DFT results

According to PBEsol on HSE06 geometries, C on O's site next to Y on Zr's site in monoclinic ZrO2 (space group P21/c) (charge +2, spin 1/2, on the O site with 3 Zr at a mean 2.09 Å, about C1 symmetry, nucleus: O with 1 C at 1.40 Å and 3 Zr at 2.24 to 2.57 Å, 1.4 Å from the atom with the most spin) has an isotropic ¹⁷O hyperfine coupling a of -3.54 MHz, an axial ¹⁷O hyperfine coupling b (A∥ = a + 2b) of -13.3 MHz, a quadrupole coupling eQVzz/h of ¹⁷O of -6.96 MHz and a net spin on the atom (in its Voronoi cell) of 0.090 electrons.

At the LAK on r2SCAN geometries level, a Zn atom (bonded to 3 O; to 4 O without the defect; 3.22 Å from the defect) at interstitial H (charge -1; as a hydroxyl; nearest metals Ga at 2.5 Å, Zn at 2.5 Å, Zn at 2.6 Å, Ga at 2.7 Å and In at 2.9 Å) in a-InGaZnO (In:Ga:Zn = 1:3:2) (remark: such values missed their lab check; a learned potential made the glass; metals trap two of the electrons, and in HSE06 such forms are almost never as stable as charge +1; includes a lasting rearrangement of the glass) shows a quadrupole coupling C_Q of ⁶⁷Zn of 28.1 MHz.